GGA-PBEsol predicts that HfTaSi (space group No. 127) has a Debye temperature from elastic wave velocities of 402.1 K.

PET-OMat-S (machine-learned potential) predicts that Fe2Pd3Ni (space group C2/m) has an enthalpy of formation of -0.06 eV/atom.

r²SCAN gives Ta5GaSi2 (space group No. 69) an electronic density of states near the Fermi level (within about 0.4 eV) of 0.254 states/eV per atom.

r²SCAN+D3(BJ) predicts that NbSnS2Se2 (space group C2/m) has a mean atomic volume of 23.5 Å³/atom.

HSE06 predicts that BaRh2Zn (space group No. 166) has an incompressibility of 77 GPa.

GGA-PBEsol predicts that CaMg3Ge8O20 (space group No. 6) has an enthalpy of mixing ΔH_mix from the Pbam end members CaGe2O5 and MgGe2O5 of 4.452 meV/atom.

GGA-PBEsol gives the (11-20) surface of FeIr2Pd (space group No. 166) (6.7 Å thin film) a surface formation energy of 2.80 J/m^2.

vdW-DF-C09 gives Cl_Se (next to 1 Nb and 2 Ti) in a sheet of Nb2TiSe6 (on 1 of 18 sublattice sites) a workfunction of 5.26 eV.

optB88-vdW gives the (001) surface of ZrTi4 (space group I4/m) (8.3 Å film) a workfunction of 3.36 eV.

r²SCAN+rVV10 gives Si substituting for Ga in Y3GaN (space group R-3m) (1 in 7) an electronic density of states near the Fermi level (within about 0.4 eV) of 0.385 states/eV per atom.

r²SCAN gives a two-dimensional (2D) nanosheet of ScSiSe3 (space group No. 148) (1-layer slab) a VBM depth below vacuum of 6.49 eV.

HSE06 gives Au2In (space group No. 140) an electronic density of states near the Fermi level (within about 0.2 eV) of 0.239 states/eV per atom.

r²SCAN+rVV10 predicts that the (101) surface of LiYS2 (space group No. 141) (9.7 Å thin film) has a VBM depth below vacuum of 6.12 eV.

MACE-MPA-0 (machine-learned potential) gives Ti3TaMn2 (space group No. 123) (remark: without LO-TO splitting) a highest-frequency Γ mode without LO–TO splitting of 262 1/cm.

r²SCAN+rVV10 predicts that the (11-20) surface of Sc4ZnC2Bi (space group No. 187) (8.4 Å thin film) has a workfunction of 2.93 eV.

HSE06 gives the (010) surface of Pd6AgZn2 (space group No. 69) (10.9 Å thin film) a computed band gap of 0.00 eV.

HISS gives the (11-20) surface of InAlAsSb (space group R3m) (8.6 Å film) a computed band gap of 1.66 eV.

PBEsol+DMFT predicts that the (10-11) surface of BaFe2H6 (space group P6/mmm) (12.3 Å film) has a maximum PM-phase persistent d-shell moment of 2.565 μ_B and a largest unscreened (instantaneous) d-shell local moment of 2.744 μ_B.

r²SCAN predicts that Ti_Ca in cotunnite-type CaF2 (on 1 of 8 sublattice sites) has a substitution energy E_sub of 3.46 eV.

HSE06+D3(BJ) gives a sheet of HfVS2Se2 (space group C2/m) (2 layers) (remark: doubtful) a workfunction of 6.16 eV.

SCAN+rVV10 gives the (010) surface of RbKC2 (space group Pnma) (8.6 Å film) a VBM depth below vacuum of 3.71 eV.

r²SCAN predicts that Si_Bi in Ca4Bi2O (space group No. 139) (on 1 of 10 sublattice sites) has a lattice parameter a of 4.708 Å, a c-axis lattice parameter of 16.51 Å, a ⟨dNN⟩ (dopant site, 9-fold coordination) of 3.178 Å and a volume change per atom of -1.133 %.

GGA-PBEsol predicts that Li substituting for Ag (site 2 of 4) in Ag5Al3 (space group I4mm) (10% Li) has an electronic density of states near the Fermi level (within about 0.4 eV) of 0.246 states/eV per atom.

GGA-PBEsol gives InAl4As3Sb2 (space group Cm) a mean atomic volume of 26.1 Å³/atom.